Calculations on a Zn atom (neighbours O at 1.92, 1.92, 1.92 and 2.27 Å; nearest metal Ga at 3.09 Å; 2.8 Å from the defect) at interstitial H (charge +1; as a hydroxyl; nearest metals In at 2.6 Å, In at 2.6 Å, Zn at 2.8 Å, Ga at 3.0 Å and Ga at 3.0 Å) in amorphous InGaZnO<sub>4</sub> with a low mass density of 5.53 g cm⁻³ with r²SCAN ΔSCF (remark: not checked against measurements; a learned potential made the glass; without the cell's charged background, about 0.2 eV higher per unit of positive charge) yield a ΔE<sub>B</sub>(Zn 2p) with respect to the pristine-film Zn average of 0.41 eV.